Simulation summary

[TASK] HgS in R3m: median energy of the optical transitions = 4.212 eV
[TM] Ta2O5 in C2/m, at 3 GPa: median energy of the optical transitions = 6.641 eV
[DFT (PBEsol)] calcium titanium oxide (CaTi2O5) in P-1: median energy of the optical transitions = 6.217 eV
[DFT (PBEsol)] magnesium zinc titanium oxide (MgZnTiO4) in Cm: median energy of the optical transitions = 6.252 eV
[DFT (PBEsol)] CaTiP2O8 in C2/m, +1.2% biaxial strain in the (100) plane: median energy of the optical transitions = 8.064 eV, energy relative to the unstrained cell = 1.797 meV/atom, mean in-plane stress, positive in tension = 2.268 GPa
[DFT (PBEsol)] anatase (titanium dioxide), uniaxial strain ε = -0.5% along [100]: median energy of the optical transitions = 5.386 eV, energy relative to the unstrained cell = 0.232 meV/atom, uniaxial stress, positive in tension = -1.191 GPa
[DFT (PBEsol)] ytterbium(II) iodide (YbI2) in Pnnm: median energy of the optical transitions = 6.499 eV
[DFT (PBEsol)] lead tin zirconium oxide (Pb2SnZr3O9) in Cmmm: median energy of the optical transitions = 5.519 eV
[DFT (r2SCAN)] Ca2ZnO2I2 in C2/m: median energy of the optical transitions = 7.182 eV
[PBEsol+D3(BJ)] silane (SiH4) in C2/c, at 8 GPa: median energy of the optical transitions = 6.999 eV
[DFT (r2SCAN)] gallium aluminum phosphide (Ga4AlP5) in I-4m2, at 1.5 GPa: median energy of the optical transitions = 5.033 eV
[rev-vdW-DF2] sulfur dioxide (SO2) in Aea2, uniaxial strain ε = -0.8% along [100]: median energy of the optical transitions = 8.478 eV, energy relative to the unstrained cell = 0.135 meV/atom, uniaxial stress, positive in tension = -0.119 GPa
[DFT (PBEsol)] Cs2MgCdAg2S4 in C222, in the Cs2MgZnAg2S4 lattice: median energy of the optical transitions = 5.585 eV
[MS-PBEl] strontium calcium magnesium sulfide (SrCa4MgS6) in C2/m: median energy of the optical transitions = 7.058 eV
[LAK] PbGeAs2 in I-42d (remark: doubtful: it relaxed to a cell whose proportions differ from the given one's by over 8%): median energy of the optical transitions = 2.129 eV
[DFT (r2SCAN)] Sr2ZnPSb in Cmc2_1, at 4 GPa: median energy of the optical transitions = 3.459 eV
[r2SCAN50] Al2SSeTe in P1: median energy of the optical transitions = 8.880 eV
[MS1] SbN9 in R-3, at 2 GPa: median energy of the optical transitions = 5.832 eV
[r2SCAN+D3(BJ)] alpha-CO in P213, -3.6% uniaxial strain along [001], other dimensions held: median energy of the optical transitions = 10.91 eV, energy relative to the unstrained cell = 1.473 meV/atom, uniaxial stress, positive in tension = -0.184 GPa
[DFT (r2SCAN)] potassium sodium yttrium chloride (K2NaYCl6) in R-3, (0001) biaxial strain, ε = +3%: median energy of the optical transitions = 10.12 eV, energy relative to the unstrained cell = 5.638 meV/atom, mean in-plane stress, positive in tension = 1.129 GPa
[DFT (r2SCAN)] tetragonal barium titanate, [100], [001] shear strain component = +1.8%: median energy of the optical transitions = 7.080 eV, energy relative to the unstrained cell = 0.757 meV/atom, shear stress = 1.740 GPa
[mBJ] β-magnesium pyrophosphate: median energy of the optical transitions = 16.35 eV
[HSE06+BSE] cadmium zinc telluride (CdZnTe2) in P-4m2: median energy of the optical transitions = 3.982 eV
[DFT (r2SCAN)] calcite-type gallium borate in R-3c: median energy of the optical transitions = 12.29 eV
[r2SCAN+rVV10] Zr2HfS2Se4 in P3m1, (0001) biaxial strain, ε = -0.75%: median energy of the optical transitions = 3.390 eV, energy relative to the unstrained cell = 1.412 meV/atom, mean in-plane stress, positive in tension = -1.174 GPa
[rev-vdW-DF2] CN2OSe2 in P212121: median energy of the optical transitions = 4.912 eV
[vdW-DF2] La3Cu3Sb4 in I-43d, +1.5% biaxial strain in the (110) plane: median energy of the optical transitions = 1.884 eV, energy relative to the unstrained cell = 3.818 meV/atom, mean in-plane stress, positive in tension = 1.519 GPa
[Hartree-Fock] calcium niobium vanadium oxide (CaNbVO6) in P-1, P-1-type order, 67% pairs of dissimilar atoms: median energy of the optical transitions = 17.86 eV
[LAK] Rb2NbSeCl5 in I4mm: median energy of the optical transitions = 6.980 eV
[HSE06+BSE] thallium rubidium potassium chloride (TlRbK2Cl4) in P2/m: median energy of the optical transitions = 7.029 eV
[DFT (r2SCAN)] scandium aluminum gallium nitride (ScAl6GaN8) in P3m1: median energy of the optical transitions = 8.726 eV
[DFT (r2SCAN)] magnesium lead zinc telluride (Mg2PbZnTe4) in Pm, uniaxial strain ε = +1% along [100]: median energy of the optical transitions = 4.378 eV, energy relative to the unstrained cell = 0.322 meV/atom, uniaxial stress, positive in tension = 0.317 GPa